compound, symmetry, case, method, result
TaC, "Fm-3m, #225", Au replacing C (AuC), DFT-r2SCAN, "net Bader charge of gold -1.13 e; Au site moment, m(Au) 0.0 Bohr magnetons; V_rel 16.5 Å3; closest Au-Ta contact 2.51 angstrom; closest Au-C contact 3.17 angstrom"
TaSi2, "P6222, #180", Au replacing Ta (AuTa), DFT-r2SCAN, "net Bader charge of gold -0.73 e; Au site moment, m(Au) 0.0 Bohr magnetons; V_rel 2.9 Å3; closest Au-Si contact 2.64 angstrom; closest Au-Ta contact 3.23 angstrom"